{"formula": "Sr2ZrSnO6", "sg": "I4/m", "xc": "DFT (PBEsol)", "average volume per atom [Å3/atom]": 13.4}
{"formula": "orthorhombic Al4P2SeTe", "sg": "Fmm2", "case": "under 1.5 GPa", "xc": "DFT (PBEsol)", "lattice parameter along the a axis [Å]": 6.192, "lattice parameter b [Å]": 9.414, "c-axis lattice parameter [Å]": 10.96, "volumetric mass density [g/cm^3]": 3.914, "nearest-neighbor distance averaged over all atoms [Å]": 2.461, "minimum first-shell coordination distance d_min of Al [Å]": 2.360}
{"formula": "nickeline (AsNi)", "sg": "P6_3/mmc", "case": "under 10 GPa", "xc": "DFT (PBEsol)", "remark": "without LO-TO splitting", "highest-frequency Γ mode without LO–TO splitting [cm⁻¹]": 332}
{"formula": "Pb2FeNbO6", "sg": "Amm2", "case": "on the lattice of Ba2FeNbO6", "xc": "DFT (PBE)", "total magnetic moment per atom [μ_B/atom]": 0.44}